Crystal, Symmetry, Theory, Result
CrO7P2Ra, P-1, r2SCAN+U, volume 13.8 Å³/atom
lanthanum palladium arsenide (LaPd7As2), I4/mmm, r2SCAN, resistivity times mean free path along worst axis 31.3 ×10⁻¹⁶ Ω m²